Simulation summary

At the r2SCAN-D4/SMD//B3LYP-D4 level, the aqueous cleavage of the Si-Si bond of SiH3-SiH3 (a cluster model of silicon) by NH3 (3 further explicit waters, etchant at 1 mol/L, direct path with no adduct) (remark: this method missed its lab check) shows a Gibbs free energy of the reactant complex relative to the separated reactants at 25 °C of 30.0 kJ mol⁻¹, a G_rel of the intermediate after bond scission and attachment of a new group to the center (25 °C, reference: separated reactants) of 132.9 kJ mol⁻¹, a G(TS2, 2 H transfers) − G(separated reactants) at 25 °C of 132.9 kJ mol⁻¹ and a product-complex free energy at 25 °C, referenced to the free reactants of -29.2 kJ mol⁻¹.

According to ωB97M-V/SMD//B3LYP-D4, the oxidation of the Ge-Si bond in the SiGe cluster model GeH3-SiH3 by aqueous peracetic acid (one-step oxidation pathway at c_etchant = 1 M, model with 3 additional explicit H₂O) (remark: this method missed its lab check) has a Gibbs free energy of the reactant complex relative to the separated reactants at 25 °C of 23.9 kJ mol⁻¹, a Gibbs energy of the transition state relative to the separated reactants (Ge-O forms, Si-O forms, Ge-Si breaks, O-O breaks and H transfer, 25 °C) of 113.8 kJ/mol and a product-complex free energy at 25 °C, referenced to the free reactants of -410.3 kJ mol⁻¹.

According to LC-ωPBE-D3(BJ)/SMD//B3LYP-D4, the reaction of the OH⁻ anion with Ga(OH)2(H2O)–PH2 (model compound for GaP) that cleaves the Ga–P linkage in water (hydrolytic pathway, 1 M etchant, 2 added explicit waters) (remark: this method missed its lab check; includes the metal's uptake of water; the metal may hold too few waters) has a Gibbs free energy of the reactant complex relative to the separated reactants at 25 °C of -60.0 kJ mol⁻¹, a G_rel of the first TS (Ga-O forming, Ga-P breaking) at 25 °C, referenced to the free reactants of 39.5 kJ mol⁻¹, a Gibbs energy of the intermediate relative to the separated reactants (with the bond broken and no new group other than water on the metal, 25 °C) of 14.7 kJ/mol, a ΔG of TS2 vs. separated reactants (H transfer, 25 °C) of 13.0 kJ mol⁻¹ and a product-complex free energy at 25 °C, referenced to the free reactants of -65.0 kJ mol⁻¹.

At the ωB97M-V/SMD//B3LYP-D4 level, the reaction of the HF2⁻ anion with GeH3–SiH3 (model compound for SiGe) that cleaves the Ge–Si linkage in water (extra explicit H2O: 3, etchant: 1 mol/L, pathway: direct, no adduct) (remark: this method missed its lab check) shows a Gibbs free energy of the reactant complex relative to the separated reactants at 25 °C of 27.0 kJ mol⁻¹, a free-energy barrier from the separated reactants for Ge–F bond formation and Ge–Si bond cleavage with hydrogen transfer at 25 °C of 161.9 kJ mol⁻¹ and a product-complex free energy at 25 °C, referenced to the free reactants of 10.1 kJ mol⁻¹.

According to r2SCAN-D4/SMD//B3LYP-D4, the aqueous cleavage of the Hf-N bond of Hf(NH2)3-NHHf(NH2)3 (a cluster model of a nitrogen-rich nitride of Hf) by OH⁻ (hydrolytic pathway, 1 M etchant, 3 added explicit waters) (remark: this method missed its lab check; includes the metal's uptake of water; the metal may hold too few waters; forms with a further bridge, which can be much lower, were left out) has a Gibbs free energy of the reactant complex relative to the separated reactants at 25 °C of -270.0 kJ mol⁻¹, a G(TS) − ΣG(isolated reactants) for Hf–N bond cleavage at 25 °C of -224.2 kJ mol⁻¹ and a product-complex free energy at 25 °C, referenced to the free reactants of -291.6 kJ mol⁻¹.

According to PBE0-D3(BJ)/SMD//B3LYP-D4, hydrolytic cleavage of the hafnium–oxygen bond of the HfO2 model compound Hf(OH)3-OHf(OH)3 facilitated by aqueous NH3 (hydrolytic pathway, 1 M etchant, 3 added explicit waters) (remark: this method missed its lab check; includes the metal's uptake of water; the metal may hold too few waters; forms with a further bridge, which can be much lower, were left out) has a Gibbs free energy of the reactant complex relative to the separated reactants at 25 °C of -100.9 kJ mol⁻¹, a G(TS) − ΣG(isolated reactants) for Hf–O bond cleavage at 25 °C of -48.4 kJ mol⁻¹ and a product-complex free energy at 25 °C, referenced to the free reactants of -55.2 kJ mol⁻¹.

At the PBE0-D3(BJ)/SMD//B3LYP-D4 level, the aqueous cleavage of the Hf-O bond of Hf(OH)3-OTi(OH)3 (a cluster model of doped or mixed HfO2) by H2O2 (keeping its O-O bond) (3 further explicit waters, etchant at 1 mol/L, a path on which the metal first binds the new group) (remark: this method missed its lab check; includes the metal's uptake of water; the metal may hold too few waters; forms with a further bridge, which can be much lower, were left out) shows a Gibbs free energy of the reactant complex relative to the separated reactants at 25 °C of -46.5 kJ mol⁻¹, a free energy of TS1 with respect to the isolated reactants at 25 °C (Hf–O formation with 2 H transfers) of -2.6 kJ mol⁻¹, a Gibbs free energy of the first intermediate (bond intact, new non-water ligand on the metal) relative to the separated reactants at 25 °C of -47.1 kJ mol⁻¹, a free energy of the second transition state (Hf-O bond formation with 2 hydrogen transfers) with respect to the isolated reactants at 25 °C of -8.2 kJ mol⁻¹, a G(INT2) − G(separated reactants) at 25 °C (bond intact, new non-aqua ligand on the metal) of -30.4 kJ mol⁻¹ and a Gibbs free energy change from the isolated reactants to transition state 3 (hafnium–oxygen bond scission) at 25 °C of 8.4 kJ mol⁻¹.

At the PBE0-D3(BJ)/SMD//B3LYP-D4 level, the aqueous cleavage of the Si-O bond of SiF-O at a corner of the cage Si4O6, whose other corners bear H (a cluster model of SiO2) by HF2⁻ (extra explicit waters: 3, etchant: 1 M, mechanism: associative) (remark: this method missed its lab check) shows a Gibbs free energy of the reactant complex relative to the separated reactants at 25 °C of 33.9 kJ mol⁻¹, an activation free energy from the separated reactants to the first transition state (Si–F bond formation) at 25 °C of 37.7 kJ mol⁻¹, a ΔG of the first intermediate (adduct) vs. separated reactants at 25 °C of -6.4 kJ mol⁻¹, a Gibbs free energy of TS2 (Si–F bond formation with H transfer) relative to the separated reactants at 25 °C of 6.1 kJ mol⁻¹, a ΔG of the second intermediate vs. separated reactants (adduct, 25 °C) of -23.3 kJ mol⁻¹ and a product-complex free energy at 25 °C, referenced to the free reactants of -83.3 kJ mol⁻¹.

According to PBE0-D3(BJ)/SMD//B3LYP-D4, Si-N bond breaking by F⁻(aq) in SiBN modeled as a Si(OH)3-NHBH2 cluster (extra explicit waters: 3, etchant: 1 M, mechanism: associative) (remark: this method missed its lab check) has a Gibbs free energy of the reactant complex relative to the separated reactants at 25 °C of 5.0 kJ mol⁻¹, an activation free energy from the separated reactants to the first transition state (Si–F bond formation) at 25 °C of 44.2 kJ mol⁻¹, a ΔG(INT) vs. separated reactants (adduct, 25 °C) of 32.9 kJ mol⁻¹, a G_rel of transition state 2 (H transfer and Si–N bond rupture, 25 °C, zero at the isolated reactants) of 92.5 kJ mol⁻¹ and a product-complex free energy at 25 °C, referenced to the free reactants of -17.8 kJ mol⁻¹.

According to ωB97M-V/C-PCM//B3LYP-D4, the aqueous cleavage of the Si-O bond of Si(CH3)3-OSi(OH)3 (a cluster model of a silylated oxide or low-k film) by F⁻ (extra explicit waters: 3, etchant: 1 M, mechanism: associative) (remark: this method missed its lab check) has a Gibbs free energy of the reactant complex relative to the separated reactants at 25 °C of 16.0 kJ mol⁻¹, an activation free energy from the separated reactants to the first transition state (Si–F bond formation) at 25 °C of 86.9 kJ mol⁻¹, a ΔG(INT) vs. separated reactants (adduct, 25 °C) of 72.9 kJ mol⁻¹, a free energy of the second transition state (Si–O bond breaking) relative to the isolated reactants at 25 °C of 79.3 kJ mol⁻¹ and a product-complex free energy at 25 °C, referenced to the free reactants of 62.3 kJ mol⁻¹.

According to r2SCAN-D4/SMD//B3LYP-D4, the aqueous cleavage of the As-O bond of As(OH)2-OAs(OH)2 (a cluster model of the native oxide of a III-V compound of As) by HF2⁻ (3 further explicit waters, etchant at 1 mol/L, direct path with no adduct) (remark: this method missed its lab check) has a Gibbs free energy of the reactant complex relative to the separated reactants at 25 °C of -8.8 kJ mol⁻¹, a free-energy barrier from the separated reactants for As–F bond formation and As–O bond cleavage with hydrogen transfer at 25 °C of 45.3 kJ mol⁻¹ and a product-complex free energy at 25 °C, referenced to the free reactants of -3.8 kJ mol⁻¹.

At the ωB97M-V/SMD//B3LYP-D4 level, acidic In–Sb hydrolysis (cluster: InCl2(H2O)-SbH2, model for: InSb, etchant: aq. H3O⁺) (hydrolytic pathway, 1 M etchant, 3 added explicit waters) (remark: this method missed its lab check; includes the metal's uptake of water; the metal may hold too few waters) shows a Gibbs free energy of the reactant complex relative to the separated reactants at 25 °C of 29.4 kJ mol⁻¹, a Gibbs energy of the first transition state relative to the separated reactants (2 H transfers, 25 °C) of 108.7 kJ/mol, a free-energy change at 25 °C from the separated reactants to the intermediate with the bond unbroken and no new group besides water on the metal of 42.9 kJ mol⁻¹ and a product-complex free energy at 25 °C, referenced to the free reactants of 32.9 kJ mol⁻¹.